Computed values

With PBE, we obtain for InGaP2 (P3m1) a volume of 23.6 Å³/atom. With HSE06@PBE, we obtain for AlBNP (P6̄m2, no. 187) (external pressure of 1 GPa) a calculated smallest direct gap of 1.181 eV. Calculations on a sheet of Bi2SSeTe with HSE06 yield a calculated smallest direct gap of 1.926 eV. Calculations on Pb₂SnTiO₆ (I4/m, no. 87) with r2SCAN yield an electron effective mass of 0.37 m_e. With PBE+D3(BJ), we obtain for SnTiS4 (P-3m1) (remark: without LO-TO splitting) a highest zone-center phonon of 372 cm-1. Calculations on Ge₂Au₂Te₅ (P3̄m1, no. 164) (under uniaxial strain of -1.6% in the [11̄00] direction) with LDA (remark: doubtful) yield a density of states within about 0.2 eV of the Fermi level of 0.393 states/eV per atom. With PBEsol, we obtain for cubic perovskite SrHfO₃ an electron effective mass of 0.47 m_e. With PBEsol, we obtain for PtCu₅ (Cmmm, no. 65) (under uniaxial strain of -1% in the [001] direction) a calculated band gap of 0.00 eV. Calculations on In2GaN3 (I-4m2) with PBEsol yield a bulk modulus of 149 GPa. Calculations on hexagonal Gd2O3 (P-3m1) (-4.5% uniaxial strain along [1-100]) with PBE yield a largest spin moment on one atom of 6.881 μB. Calculations on NaSr₂SiI (P4mm, no. 99) with vdW-DF-C09 yield a lowest optical phonon at the zone centre (negative if imaginary) of 43.07 cm⁻¹. Calculations on LuTaP2Cl2 (R-3m) (at 6 GPa) with optB88-vdW yield a density of states within about 0.2 eV of the Fermi level of 0.497 states/eV per atom. Calculations on VWSe2Te2 (P3m1) (on the lattice of NbWSe2Te2) with PBE+D3(BJ) yield a magnetic moment of 0.14 μB/atom. Calculations on Ag₆PAs (P4/mmm, no. 123) with PET-OMAD-S (machine-learned potential) yield an elastic constant C44 of 32.31 GPa. With revPBE, we obtain for Sn2Si3C4Ge (R3m) (remark: doubtful: it includes the strain energy of another functional's geometry) a formation energy of 0.46 eV/atom. With PBEsol, we obtain for Ta₂NbWC₄ (P6̄m2, no. 187) a density of states within about 0.2 eV of the Fermi level of 0.642 states/eV per atom. With rev-vdW-DF2, we obtain for SnGe₃Se₄ (Pm, no. 6) (ε = +1.5% along [010], all other strain components zero) a mean distance to the nearest neighbour of 2.613 Å, a shortest distance from Ge to its first shell of neighbours of 2.559 Å and a longest distance from Ge to its first shell of neighbours of 2.644 Å. Calculations on Zn₃InAlO₆ (R3m, no. 160) (biaxially strained by +0.5% in the (0001) plane) with PET-OMat-S (machine-learned potential) yield a volume of 12.0 Å³/atom. With r2SCAN, we obtain for Na₆SbBi (P6̄m2, no. 187) (remark: doubtful: it includes the strain energy of another functional's geometry) a formation energy of -0.54 eV/atom. Calculations on YSnGe (Cmcm) (on the lattice of YAlGe) with vdW-DF-cx yield a density of states within about 0.2 eV of the Fermi level of 0.404 states/eV per atom. With PET-OMat-S (machine-learned potential), we obtain for NaLiNb₂O₆ (R3, no. 146) (biaxially strained by +1.5% in the (112̄0) plane) an energy relative to the unstrained cell of 2.010 meV/atom and a mean in-plane stress, positive in tension of 1.620 GPa. Calculations on In₂NAs (P3m1, no. 156) (under biaxial strain of +1% in the (0001) plane, other dimensions fixed) with PBEsol yield a mean distance to the nearest neighbour of 2.303 Å, a shortest distance from In to its first shell of neighbours of 2.170 Å and a longest distance from In to its first shell of neighbours of 2.318 Å. Calculations on Ba₂ZrTiO₆ (P4/mmm, no. 123) with r2SCAN yield a volume of 13.8 Å³/atom. With HSEsol, we obtain for Cd₆S₃SeTe₂ (P3m1, no. 156) a calculated band gap of 0.81 eV.